DFT results

compound & case & method & remark & quadrupole coupling C_Q of ¹⁷O [MHz] \\
\hline
amorphous form of InGaZnO$_4$ & O atom (bonded to 3 In and 1 Zn at 2.02 to 2.30 Å), undefected host, quenched structure no. 3 & LAK on r2SCAN geometries & such values missed their lab check; a learned potential made the glass & 2.14 \\